Simulation summary

crystal	space group	system	functional	remark	result
Na2HgBr2I2	P1	on the lattice of Ag2HgBr2I2	HSE06	-	lowest optical phonon at the zone centre (negative if imaginary) 29.00 cm⁻¹
SrLaIr	P3m1, trigonal	-	SOGGA	-	volume 34.0 Å³/atom
Ra2SrCaBr8	C2/m, monoclinic	-	HISS	-	computed smallest direct gap 5.865 eV
La2Ag4Zn3In	Amm2, orthorhombic	-	r2SCAN	-	volume 21.9 Å³/atom
B4P2AsSb	Amm2	at 5 GPa	PBEsol	-	volume 13.1 Å³/atom
NaAlSi	P4/nmm, tetragonal	-	PBEsol	-	bulk modulus 42 GPa
AgAl4	P-6m2, hexagonal	-	rSCAN	-	computed band gap 0.00 eV
Sr2Cu2CdO2S2	I4/mmm, tetragonal	-	PBEsol	-	formation energy -1.35 eV/atom
ZrRuNiIn	F-43m	-	r2SCAN	-	formation energy -0.40 eV/atom
HgMn3STe3	Amm2	on the lattice of HgZn3STe3	vdW-DF2	-	density of states within about 0.2 eV of the Fermi level 0.463 states/eV per atom; spin polarisation near the Fermi level -29.10 %; largest spin moment on one atom 4.189 μB
In3Al4As7	R3m	-	PBEsol	doubtful	static dielectric constant 13.9
Lu2S2Te	P-3m1, trigonal	-	PBEsol	without LO-TO splitting	highest zone-center phonon frequency 291 cm-1